DFT results

## substitutional Ta on the Ni sublattice at the Σ9 (221)/[1-10] STGB in CsCl-type NiAl, 1 solute atom per 0.74 nm²
r²SCAN results
remark: not checked against measurements
impurity segregation energy at the most favourable site with respect to a substitutional lattice site in bulk NiAl (negative = exothermic): -1.44 eV